DFT results

compound  space group  system  theory  result  lab value
RbBeAs  P6₃/mmc  -  r2SCAN+rVV10  volume per atom 24 Å^3/atom  -
Y2O2ICl  R3m  -  DFT (r2SCAN)  D_calc 4.65 g/cm³; E_compound − E_competing phases 48 meV atom⁻¹; cohesive energy 5.92 eV per atom  -
AcNiGe2  I41/amd  (116) surface, no spin  DFT (r2SCAN)  workfunction 3.4 eV  -
GdIBr₂  C2/m  -  r2SCAN+rVV10  maximum atomic magnetic moment μ_max 6.97 μ_B; magnetization 0.00 T; E(lowest non-FM order) − E(FM) -2 meV per magnetic atom  -
WS₂ grown at 1100 °C (anion share 0.76) with Nb at a doping level of 10^19.8 cm⁻³  -  -  Ours   (r2SCAN)  log10 of the free hole concentration p in cm⁻³ 19.80; acceptor energy level 0.110 eV; log₁₀ solid solubility (cm⁻³) 20.84; solute supersaturation Δμ -0.685 eV  -
HfO2: monoclinic HfO2 with 1 N, 1 Si and 1 H added, and 1 O removed, in charge state +2, structure eef6aa  -  -  Ours   (PBEsol)  E − E_initial 1.04 eV  -
rutile (TiO₂)  -  element: Ti  PBEsol+U+V (U and V by linear response)  PBEsol+U+V band gap 3.16 eV  band gap = 3.1 eV (rutile, bulk)
Zr₆N₇  C2/m  -  DFT (r2SCAN)  formation energy -1.7 eV per atom  -
KAuH2  R-3m  -  the study of doping limits (r2SCAN, against HSE06's band edges)  upper limit of the Fermi level under n-type doping, measured down from the CBM -0.64 eV  -
KLiY2O4  R3m  -  DFT (r2SCAN)  D_calc 4.07 g/cm³; cohesive energy 5.80 eV per atom  -
TaIr  P4/mmm  (112) facet  DFT-PBE  workfunction 4.0 eV  -
Rb3GdV2O8  P-3m1  -  DFT (r2SCAN)  formation energy -2.8 eV per atom  -